Simulation summary

Ag3Nb4S8 [P63mc], element: Ag, temperature: 600, vacancies: 0 by PET-MAD, by classical dynamics => base-10 logarithm of the tracer self-diffusion coefficient of silver (or an upper bound on it) in the perfect lattice at 600 K, from molecular dynamics with a universal machine-learning potential -4.95 cm²/s, Ag diffusion activation energy Ea (defect-free crystal, universal MLIP MD) 0.20 eV